First-principles data

1. LiPrGe (space group P-62m): r²SCAN with spin–orbit coupling (remark: The undoped crystal's own electrons and holes change the coefficient by 10 μV/K or more up to 10²⁰ per cm³ at 300 K, up to 10²⁰ at 600 K and up to 10²¹ at 900 K, and the second set's often at heavier doping and lower temperature too. Those values, of which some even have their sign reversed, hang on the overlap, and on giving electrons and holes the same relaxation time. r2SCAN can close a real gap. In the DFT code and without spin-orbit coupling, HSE06 gives these bands no gap) S (undoped, τ ∝ 1/DOS, 300 K) -58 μV K⁻¹, S (undoped, τ ∝ 1/DOS, 600 K) -48 μV K⁻¹, S (undoped, τ ∝ 1/DOS, 900 K) -40 μV K⁻¹
2. SrCuP (space group P6$_3$/mmc, hexagonal): r²SCAN with spin–orbit coupling (remark: The undoped crystal's own electrons and holes change the coefficient by 10 μV/K or more up to 10²⁰ per cm³ at 300 K, up to 10²⁰ at 600 K and up to 10²⁰ at 900 K, and the second set's often at heavier doping and lower temperature too. Those values hang on the overlap, and on giving electrons and holes the same relaxation time. r2SCAN can close a real gap. HSE06 gives these bands a gap of 0.35 eV) S (undoped, τ ∝ 1/DOS, 300 K) 80 μV K⁻¹, S (undoped, τ ∝ 1/DOS, 600 K) 74 μV K⁻¹, S (undoped, τ ∝ 1/DOS, 900 K) 67 μV K⁻¹
3. CaYCuSe$_3$ (space group Cmcm, orthorhombic): HSE06 with spin–orbit coupling S (undoped, τ ∝ 1/DOS, 900 K) -418 μV K⁻¹
4. Cu2CdGeTeS3 (space group Cm): r²SCAN with spin–orbit coupling (remark: The undoped crystal's own electrons and holes change the coefficient by 10 μV/K or more up to 10¹⁸ per cm³ at 600 K and up to 10¹⁹ at 900 K, and the second set's often at heavier doping and lower temperature too. Those values, of which some even have their sign reversed, hang on the gap, and on giving electrons and holes the same relaxation time. r2SCAN usually makes a gap too narrow. HSE06 gives these bands a gap of 1.17 eV) S (undoped, τ ∝ 1/DOS, 300 K) -810 μV K⁻¹, S (undoped, τ ∝ 1/DOS, 600 K) -386 μV K⁻¹, S (undoped, τ ∝ 1/DOS, 900 K) -243 μV K⁻¹
5. Ag$_5$(PO$_4$)Te (space group P4/nmm, tetragonal): r²SCAN with spin–orbit coupling (remark: The undoped crystal's own electrons and holes change the coefficient by 10 μV/K or more up to 10¹⁹ per cm³ at 900 K, and the second set's often at heavier doping and lower temperature too. Those values hang on the gap, and on giving electrons and holes the same relaxation time. r2SCAN usually makes a gap too narrow. HSE06 gives these bands a gap of 1.37 eV) S (undoped, τ ∝ 1/DOS, 600 K) -571 μV K⁻¹, S (undoped, τ ∝ 1/DOS, 900 K) -386 μV K⁻¹
6. ThRu$_4$P$_{12}$ (space group Im$\bar{3}$, cubic): r²SCAN with spin–orbit coupling (remark: The undoped crystal's own electrons and holes change the coefficient by 10 μV/K or more up to 10¹⁸ per cm³ at 300 K, up to 10¹⁹ at 600 K and up to 10²⁰ at 900 K, and the second set's often at heavier doping and lower temperature too. Those values hang on the gap, and on giving electrons and holes the same relaxation time. r2SCAN usually makes a gap too narrow. HSE06 gives these bands a gap of 0.37 eV) S (undoped, τ ∝ 1/DOS, 300 K) 309 μV K⁻¹, S (undoped, τ ∝ 1/DOS, 600 K) 160 μV K⁻¹, S (undoped, τ ∝ 1/DOS, 900 K) 118 μV K⁻¹
7. gamma-gallium monoselenide: HSE06 with spin–orbit coupling S (undoped, τ ∝ 1/DOS, 900 K) 190 μV K⁻¹
8. dimagnesium silicide (Mg$_2$Si) (space group Pnma, orthorhombic): r²SCAN with spin–orbit coupling (remark: The undoped crystal's own electrons and holes change the coefficient by 10 μV/K or more up to 10²¹ per cm³ at 300 K, up to 10²¹ at 600 K and up to 10²¹ at 900 K, and the second set's often at heavier doping and lower temperature too. Those values hang on the overlap, and on giving electrons and holes the same relaxation time. r2SCAN can close a real gap) S (undoped, τ ∝ 1/DOS, 300 K) -9 μV K⁻¹, S (undoped, τ ∝ 1/DOS, 600 K) -13 μV K⁻¹, S (undoped, τ ∝ 1/DOS, 900 K) -14 μV K⁻¹
9. CaGaSn (space group P6$_3$/mmc, hexagonal): r²SCAN with spin–orbit coupling (remark: The undoped crystal's own electrons and holes change the coefficient by 10 μV/K or more up to 10²⁰ per cm³ at 300 K, up to 10²⁰ at 600 K and up to 10²¹ at 900 K, and the second set's often at heavier doping and lower temperature too. Those values, of which some even have their sign reversed, hang on the overlap, and on giving electrons and holes the same relaxation time. r2SCAN can close a real gap. HSE06 gives these bands no gap) S (undoped, τ ∝ 1/DOS, 300 K) 20 μV K⁻¹, S (undoped, τ ∝ 1/DOS, 600 K) 24 μV K⁻¹, S (undoped, τ ∝ 1/DOS, 900 K) 25 μV K⁻¹
10. TlErSe2 (space group R-3m): HSE06 S (undoped, τ ∝ 1/DOS, 900 K) 884 μV K⁻¹
11. Ba4Bi2O9 (space group P-1): r²SCAN with spin–orbit coupling (remark: The undoped crystal's own electrons and holes change the coefficient by 10 μV/K or more up to 10¹⁸ per cm³ at 900 K, and the second set's often at heavier doping and lower temperature too. Those values hang on the gap, and on giving electrons and holes the same relaxation time. r2SCAN usually makes a gap too narrow. HSE06 gives these bands a gap of 2.25 eV; The holes are so heavy that they may hop rather than move in bands, which the calculation assumes) S (undoped, τ ∝ 1/DOS, 900 K) -778 μV K⁻¹
12. Cu$_2$ZrTeSeS (space group C2/m, monoclinic): r²SCAN with spin–orbit coupling (remark: The undoped crystal's own electrons and holes change the coefficient by 10 μV/K or more up to 10¹⁹ per cm³ at 600 K and up to 10¹⁹ at 900 K, and the second set's often at heavier doping and lower temperature too. Those values hang on the gap, and on giving electrons and holes the same relaxation time. r2SCAN usually makes a gap too narrow. HSE06 gives these bands a gap of 0.70 eV) S (undoped, τ ∝ 1/DOS, 300 K) 432 μV K⁻¹, S (undoped, τ ∝ 1/DOS, 600 K) 266 μV K⁻¹, S (undoped, τ ∝ 1/DOS, 900 K) 203 μV K⁻¹
13. CdGa4Sb4S (space group R3m): HSE06 with spin–orbit coupling S (undoped, τ ∝ 1/DOS, 300 K) -834 μV K⁻¹, S (undoped, τ ∝ 1/DOS, 600 K) -432 μV K⁻¹, S (undoped, τ ∝ 1/DOS, 900 K) -292 μV K⁻¹
14. Sr$_4$(CN$_2$)N$_2$ (space group Pnma, orthorhombic): r²SCAN with spin–orbit coupling (remark: The undoped crystal's own electrons and holes change the coefficient by 10 μV/K or more up to 10¹⁸ per cm³ at 900 K, and the second set's often at heavier doping and lower temperature too. Those values hang on the gap, and on giving electrons and holes the same relaxation time. r2SCAN usually makes a gap too narrow. HSE06 gives these bands a gap of 2.14 eV; The holes are so heavy that they may hop rather than move in bands, which the calculation assumes) S (undoped, τ ∝ 1/DOS, 900 K) -817 μV K⁻¹
15. hexagonal trilithium phosphide: r²SCAN with spin–orbit coupling (remark: The undoped crystal's own electrons and holes change the coefficient by 10 μV/K or more up to 10¹⁸ per cm³ at 900 K, and the second set's often at heavier doping and lower temperature too. Those values hang on the gap, and on giving electrons and holes the same relaxation time. r2SCAN usually makes a gap too narrow. HSE06 gives these bands a gap of 1.28 eV) S (undoped, τ ∝ 1/DOS, 600 K) -889 μV K⁻¹, S (undoped, τ ∝ 1/DOS, 900 K) -611 μV K⁻¹
16. Sb$_2$OSe$_2$ (space group C2/m, monoclinic): HSE06 with spin–orbit coupling S (undoped, τ ∝ 1/DOS, 900 K) -819 μV K⁻¹